DFT results

With r2SCAN, we obtain for Cd on Si's site at the perfect screw dislocation in Si (Fd-3m) (Burgers vector 1/2⟨110⟩, line along ⟨110⟩, core structure: glide set, reconstructed with a double period, one defect per 15.4 Å of line) a d_min(Cd–X) in bulk, X = any neighboring atom, charge state -1 of 2.48 Å, a net charge on the cadmium atom from Löwdin population analysis, for the bulk defect with total charge -1 of 1.28 e and a Hirshfeld moment on the Cd atom in the bulk crystal (q = -1) of 0.14 μ_B.